Relaxed structures from a DFT study of C2 adsorbed on Si/Ti-terminated Ti5Si3(0001)

They can include metastable forms and reference structures, such as a clean host or a free molecule. Learned potentials proposed many of the starting structures, and made any amorphous part.

A slab (C2Si36Ti54, net moment 1.3 μB), relaxed in rev-vdW-DF2 with the first 48 atoms held:
92
Lattice="12.894 0 0 -6.447 11.1665 0 0 0 22.5" pbc="T T F"
Si 6.447 0.807 6
Si 2.525 1.458 6
Si 10.369 1.458 6
Ti 0 1.858 6
Ti 4.838 2.793 6
Ti 8.056 2.793 6
Si 0 4.529 6
Si 3.922 5.18 6
Si 8.972 5.18 6
Ti 6.447 5.58 6
Ti -1.609 6.515 6
Ti 1.609 6.515 6
Si 6.447 8.251 6
Si -2.525 8.902 6
Si 2.525 8.902 6
Ti 0 9.303 6
Ti -4.838 10.237 6
Ti 4.838 10.237 6
Ti 4.298 0 7.276
Ti 8.596 0 7.276
Ti -2.149 3.722 7.276
Ti 2.149 3.722 7.276
Ti -4.298 7.444 7.276
Ti 4.298 7.444 7.276
Ti 1.609 0.929 8.552
Ti 11.285 0.929 8.552
Ti 6.447 1.864 8.552
Si 3.922 2.264 8.552
Si 8.972 2.264 8.552
Si 0 2.915 8.552
Ti 4.838 4.651 8.552
Ti 8.056 4.651 8.552
Ti 0 5.586 8.552
Si -2.525 5.987 8.552
Si 2.525 5.987 8.552
Si 6.447 6.637 8.552
Ti -1.609 8.373 8.552
Ti 1.609 8.373 8.552
Ti 6.447 9.308 8.552
Si -3.922 9.709 8.552
Si 3.922 9.709 8.552
Si 0 10.36 8.552
Ti 4.298 0 9.829
Ti 8.596 0 9.829
Ti -2.149 3.722 9.829
Ti 2.149 3.722 9.829
Ti -4.298 7.444 9.829
Ti 4.298 7.444 9.829
Ti -1.572 6.545 11.024
Ti 1.572 6.546 11.024
Si 6.447 0.797 11.088
Si 2.552 1.466 11.081
Si 10.341 1.467 11.081
Ti 0 1.827 11.089
Ti 4.853 2.828 11.082
Ti 8.041 2.827 11.081
Si 0 4.503 11.137
Si 3.868 5.212 11.138
Si 9.025 5.212 11.139
Ti 6.447 5.551 11.088
Si 6.447 8.232 11.064
Si -2.562 8.926 11.085
Si 2.561 8.926 11.085
Ti 0 9.301 11.102
Ti -4.868 10.257 11.074
Ti 4.867 10.257 11.075
Ti 4.307 0.005 12.53
Ti 8.588 0.003 12.53
Ti 2.141 3.654 12.539
Ti 10.755 3.654 12.539
Ti 4.352 7.479 12.531
Ti 8.541 7.478 12.531
Ti 1.636 0.943 13.471
Ti 11.259 0.944 13.471
Ti 6.448 1.868 13.455
Ti 4.872 4.626 13.476
Ti 8.021 4.626 13.477
Si -2.593 5.933 13.493
Si 2.593 5.933 13.493
Ti -1.668 8.331 13.489
Ti 1.67 8.332 13.49
Ti 6.448 9.299 13.457
Ti 0 5.679 13.61
Si 3.965 2.273 13.7
Si 8.93 2.273 13.698
Si 0.001 2.871 13.706
Si 6.446 6.592 13.723
Si -3.96 9.741 13.67
Si 3.962 9.741 13.672
Si 0 10.337 13.751
C 0.001 7.414 14.656
C 0 8.744 14.708

A slab (C2Si36Ti54, net moment 1.1 μB), relaxed in rev-vdW-DF2 with the first 48 atoms held:
92
Lattice="12.894 0 0 -6.447 11.1665 0 0 0 22.5" pbc="T T F"
Si 6.447 0.807 6
Si 2.525 1.458 6
Si 10.369 1.458 6
Ti 0 1.858 6
Ti 4.838 2.793 6
Ti 8.056 2.793 6
Si 0 4.529 6
Si 3.922 5.18 6
Si 8.972 5.18 6
Ti 6.447 5.58 6
Ti -1.609 6.515 6
Ti 1.609 6.515 6
Si 6.447 8.251 6
Si -2.525 8.902 6
Si 2.525 8.902 6
Ti 0 9.303 6
Ti -4.838 10.237 6
Ti 4.838 10.237 6
Ti 4.298 0 7.276
Ti 8.596 0 7.276
Ti -2.149 3.722 7.276
Ti 2.149 3.722 7.276
Ti -4.298 7.444 7.276
Ti 4.298 7.444 7.276
Ti 1.609 0.929 8.552
Ti 11.285 0.929 8.552
Ti 6.447 1.864 8.552
Si 3.922 2.264 8.552
Si 8.972 2.264 8.552
Si 0 2.915 8.552
Ti 4.838 4.651 8.552
Ti 8.056 4.651 8.552
Ti 0 5.586 8.552
Si -2.525 5.987 8.552
Si 2.525 5.987 8.552
Si 6.447 6.637 8.552
Ti -1.609 8.373 8.552
Ti 1.609 8.373 8.552
Ti 6.447 9.308 8.552
Si -3.922 9.709 8.552
Si 3.922 9.709 8.552
Si 0 10.36 8.552
Ti 4.298 0 9.829
Ti 8.596 0 9.829
Ti -2.149 3.722 9.829
Ti 2.149 3.722 9.829
Ti -4.298 7.444 9.829
Ti 4.298 7.444 9.829
Si 2.537 1.453 11.047
Si 6.436 0.77 11.117
Si 10.338 1.476 11.117
Ti -0.012 1.856 11.092
Ti 4.86 2.806 11.102
Ti 8.032 2.8 11.076
Si -0.021 4.525 11.105
Si 3.902 5.205 11.116
Si 9.015 5.187 11.107
Ti 6.455 5.536 11.093
Ti 1.591 6.526 11.1
Ti -1.592 6.553 11.091
Si 6.441 8.198 11.111
Si -2.565 8.934 11.107
Si 2.554 8.921 11.092
Ti -0.005 9.279 11.072
Ti -4.876 10.235 11.055
Ti 4.886 10.259 11.097
Ti 2.114 3.692 12.384
Ti 8.597 7.415 12.536
Ti 4.293 7.457 12.543
Ti 2.146 11.16 12.544
Ti 4.246 0.054 12.562
Ti -2.104 3.708 12.568
Ti 1.415 0.788 13.336
Ti 1.544 8.39 13.444
Ti 11.297 0.946 13.506
Ti 6.41 1.93 13.461
Ti 8.06 4.649 13.481
Ti -1.625 8.388 13.47
Ti 6.437 9.263 13.501
Ti 4.736 4.673 13.586
Ti 0.038 5.519 13.58
Si -0.031 10.371 13.643
Si 8.936 2.277 13.655
Si -2.494 5.993 13.669
Si 2.497 6.038 13.686
Si 6.436 6.595 13.671
Si -3.943 9.691 13.652
Si 3.938 9.732 13.684
Si 3.852 2.306 13.767
Si 0.062 2.903 13.81
C 2.925 4.093 14.349
C 1.516 4.323 14.37

A slab (C2Si36Ti54, net moment 2.4 μB), relaxed in rev-vdW-DF2 with the first 48 atoms held:
92
Lattice="12.894 0 0 -6.447 11.1665 0 0 0 22.5" pbc="T T F"
Si 6.447 0.807 6
Si 2.525 1.458 6
Si 10.369 1.458 6
Ti 0 1.858 6
Ti 4.838 2.793 6
Ti 8.056 2.793 6
Si 0 4.529 6
Si 3.922 5.18 6
Si 8.972 5.18 6
Ti 6.447 5.58 6
Ti -1.609 6.515 6
Ti 1.609 6.515 6
Si 6.447 8.251 6
Si -2.525 8.902 6
Si 2.525 8.902 6
Ti 0 9.303 6
Ti -4.838 10.237 6
Ti 4.838 10.237 6
Ti 4.298 0 7.276
Ti 8.596 0 7.276
Ti -2.149 3.722 7.276
Ti 2.149 3.722 7.276
Ti -4.298 7.444 7.276
Ti 4.298 7.444 7.276
Ti 1.609 0.929 8.552
Ti 11.285 0.929 8.552
Ti 6.447 1.864 8.552
Si 3.922 2.264 8.552
Si 8.972 2.264 8.552
Si 0 2.915 8.552
Ti 4.838 4.651 8.552
Ti 8.056 4.651 8.552
Ti 0 5.586 8.552
Si -2.525 5.987 8.552
Si 2.525 5.987 8.552
Si 6.447 6.637 8.552
Ti -1.609 8.373 8.552
Ti 1.609 8.373 8.552
Ti 6.447 9.308 8.552
Si -3.922 9.709 8.552
Si 3.922 9.709 8.552
Si 0 10.36 8.552
Ti 4.298 0 9.829
Ti 8.596 0 9.829
Ti -2.149 3.722 9.829
Ti 2.149 3.722 9.829
Ti -4.298 7.444 9.829
Ti 4.298 7.444 9.829
Si -2.599 8.934 11.036
Si 2.598 8.934 11.035
Si 6.447 0.749 11.121
Si 2.567 1.475 11.111
Si 10.327 1.475 11.111
Ti 0 1.828 11.091
Ti 4.878 2.808 11.073
Ti 8.016 2.807 11.072
Si 0 4.483 11.141
Si 3.879 5.202 11.124
Si 9.014 5.202 11.124
Ti 6.447 5.558 11.062
Ti -1.561 6.564 11.126
Ti 1.56 6.565 11.124
Si 6.447 8.237 11.06
Ti 0 9.238 11.086
Ti -4.876 10.267 11.08
Ti 4.875 10.267 11.082
Ti -2.14 3.705 12.54
Ti 2.141 3.703 12.54
C 0 7.539 12.457
Ti 4.352 7.469 12.514
Ti 8.541 7.467 12.514
Ti -2.125 11.085 12.551
Ti 2.125 11.083 12.552
Ti 1.604 0.987 13.477
Ti 11.29 0.987 13.477
Ti 6.447 1.806 13.511
Ti 4.911 4.579 13.456
Ti 7.983 4.579 13.456
Ti -1.878 8.295 13.47
Ti 1.878 8.294 13.47
Ti 6.447 9.262 13.462
Si 3.948 2.233 13.634
Si 8.948 2.233 13.631
Ti 0 5.794 13.565
Si -2.637 5.908 13.624
Si 2.638 5.908 13.621
Si 0 2.929 13.711
Si 6.446 6.572 13.689
Si -4.036 9.789 13.695
Si 4.037 9.789 13.697
Si 0 10.165 13.658
C 0 8.041 13.932
